Computed values

Formula	Symmetry	System	Theory	Remark	Result
V3Au2	I4/mmm, No. 139	(110) surface plane, 8.6 Å film	TM	-	electronic DOS in a window of about ±0.2 eV centered on the Fermi energy 0.792 states/eV per atom
Sr3Al2Ge2	Immm, No. 71	(010) surface plane, 9.6 Å film	HISS	-	electronic DOS in a window of about ±0.2 eV centered on the Fermi energy 0.375 states/eV per atom
Ba6NO3F2	C2/m, No. 12	(010) surface plane, 5.9 Å film	vdW-DF-C09	-	electronic DOS in a window of about ±0.2 eV centered on the Fermi energy 0.136 states/eV per atom
MgY2Au	-	thin film exposing the (110) face, about 8 Å thick	v2-sregTM	-	electronic DOS in a window of about ±0.2 eV centered on the Fermi energy 1.043 states/eV per atom
SrMgAu5	I-4m2, No. 119	(100) surface plane, 3.6 Å film	rev-vdW-DF2	doubtful	electronic DOS in a window of about ±0.2 eV centered on the Fermi energy 0.384 states/eV per atom
TaWS3Te	Cm, No. 8	2D form, 1 layer	rVV10	-	electronic DOS in a window of about ±0.2 eV centered on the Fermi energy 0.592 states/eV per atom
LuFe2Si2	I4/mmm	(100) surface, 5.8 Å film	HSE12s	-	electronic DOS in a window of about ±0.2 eV centered on the Fermi energy 0.303 states/eV per atom; near-EF spin polarization 9.68 %; largest atomic spin magnetic moment 3.023 μB
La2Sb	P4/nmm, No. 129	-	r²SCAN+SOC	-	electronic DOS in a window of about ±0.2 eV centered on the Fermi energy 1.027 states/eV per atom
Pd5AgZn4	P4/mmm	(101) surface, 11.4 Å film	HSE	-	electronic DOS in a window of about ±0.2 eV centered on the Fermi energy 0.224 states/eV per atom
Y6SbTe3S2	C2/m, No. 12	(010) surface plane, 18.5 Å film	r²SCAN+rVV10	-	electronic DOS in a window of about ±0.2 eV centered on the Fermi energy 0.496 states/eV per atom
PtCoGe	-	(010) film, about 9 Å thick (on the ordered crystal's own axes), with Ir for the outermost Co	optB88-vdW	-	electronic DOS in a window of about ±0.2 eV centered on the Fermi energy 0.704 states/eV per atom
Pd4NiIn5	P4/mmm, No. 123	-	DFT-LDA	-	electronic DOS in a window of about ±0.2 eV centered on the Fermi energy 0.369 states/eV per atom
RuPt	R-3m, No. 166	(11-20) surface plane, 5.4 Å film	MS-PBEl	-	electronic DOS in a window of about ±0.2 eV centered on the Fermi energy 1.570 states/eV per atom
Y3ScIn4	P4/mmm, No. 123	(110) surface plane, 7.7 Å film	GGA-PBEsol	-	electronic DOS in a window of about ±0.2 eV centered on the Fermi energy 1.206 states/eV per atom
Ba3Ge4	Immm, No. 71	(100) surface plane, 6.4 Å film	HSE	-	electronic DOS in a window of about ±0.2 eV centered on the Fermi energy 0.449 states/eV per atom
BaAgSi	P63/mmc, No. 194	-	r²SCAN+SOC	-	electronic DOS in a window of about ±0.2 eV centered on the Fermi energy 0.762 states/eV per atom
CaPtAs	P-6m2, No. 187	(11-20) surface plane, 10.5 Å film	MVS	-	electronic DOS in a window of about ±0.2 eV centered on the Fermi energy 0.332 states/eV per atom
CaFe2SiP	I4mm	(100) surface, 3.9 Å film	GGA-PBEsol	-	electronic DOS in a window of about ±0.2 eV centered on the Fermi energy 0.991 states/eV per atom; near-EF spin polarization -44.19 %; largest atomic spin magnetic moment 1.601 μB
LaNiAl4Ge2	R-3m, No. 166	-	r²SCAN+rVV10	-	electronic DOS in a window of about ±0.2 eV centered on the Fermi energy 0.197 states/eV per atom
C54 titanium disilicide	-	-	OFR2	-	electronic DOS in a window of about ±0.2 eV centered on the Fermi energy 0.363 states/eV per atom
BaLa2Co	P-3m1, No. 164	(10-10) surface plane, 10.5 Å film	AM05	-	electronic DOS in a window of about ±0.2 eV centered on the Fermi energy 1.004 states/eV per atom
PtPdCu2	Fm-3m, No. 225	(110) surface plane, 10.5 Å film	GGA-PBEsol	-	electronic DOS in a window of about ±0.2 eV centered on the Fermi energy 1.310 states/eV per atom
Sr3YZn4	P4/mmm, No. 123	(110) surface plane, 7.9 Å film	vdW-DF-C09	doubtful	electronic DOS in a window of about ±0.2 eV centered on the Fermi energy 0.877 states/eV per atom
titanium monosilicide	Cmmm, No. 65	(100) surface plane, 12.6 Å film	HSE	doubtful	electronic DOS in a window of about ±0.2 eV centered on the Fermi energy 0.401 states/eV per atom
SrScSn	-	thin film exposing the (100) face, about 7 Å thick (on the ordered crystal's own axes), with Zr for the outermost Sc	GGA-PBEsol	-	electronic DOS in a window of about ±0.2 eV centered on the Fermi energy 1.420 states/eV per atom
Y2FeCo3	P63/mmc, No. 194	(10-10) surface plane, 13.2 Å film	HSE	doubtful: the cells may be in different spin or electronic states, so their differences needn't come from the stated change	electronic DOS in a window of about ±0.2 eV centered on the Fermi energy 0.339 states/eV per atom; near-EF spin polarization 24.99 %; largest atomic spin magnetic moment 2.976 μB
YCo2Si2	I4/mmm, No. 139	(100) surface plane, 9.6 Å film	SCAN+rVV10	-	electronic DOS in a window of about ±0.2 eV centered on the Fermi energy 0.676 states/eV per atom
Sr2Ca2Zn3	R-3m	(10-11) surface, 8.9 Å film	r²SCAN	-	electronic DOS in a window of about ±0.2 eV centered on the Fermi energy 0.639 states/eV per atom
TaSn2S4Se2	Cm, No. 8	2D form, 2 layers	rVV10	doubtful: the cells may differ in a second way, such as a distortion that only some of them made, so their differences needn't come from the stated change	electronic DOS in a window of about ±0.2 eV centered on the Fermi energy 0.223 states/eV per atom
Ca4Sn2N	-	(001) film, about 7 Å thick (on the ordered crystal's own axes), with Sr for the outermost Ca	GGA-PBEsol	-	electronic DOS in a window of about ±0.2 eV centered on the Fermi energy 0.755 states/eV per atom
Ca2Au2Cu	Immm, No. 71	-	HSE	-	electronic DOS in a window of about ±0.2 eV centered on the Fermi energy 0.326 states/eV per atom
TaMo2C	-	thin film exposing the (11-20) face, about 8 Å thick (on the ordered crystal's own axes), with V for the outermost Mo	HSE	-	electronic DOS in a window of about ±0.2 eV centered on the Fermi energy 0.362 states/eV per atom; near-EF spin polarization -2.80 %; largest atomic spin magnetic moment 1.360 μB